Calculations on Cr(Se2O5)(HSeO3) (Pnma, No. 62) with r2SCAN+U yield an electron DOS mass mde of 2.8 m_e, a CB effective density of states at room temperature of 1.2e+20 cm⁻³, an energy of the next same-spin conduction band above the lowest conduction band of 0.00 eV, a hole effective mass of 4.2 m_e, a valence band DOS mass of 4.4 m_e and a 300 K effective density of valence-band states NV of 2.3e+20 cm⁻³.

With DFT (r2SCAN), we obtain for Ag3OsI2F6 (C2/m, No. 12) an electron DOS mass mde of 26 m_e, a CB effective density of states at room temperature of 3.4e+21 cm⁻³, an energy of the next same-spin conduction band above the lowest conduction band of 0.00 eV, a hole effective mass of 1.2 m_e, a valence band DOS mass of 1.8 m_e and a 300 K effective density of valence-band states NV of 5.9e+19 cm⁻³.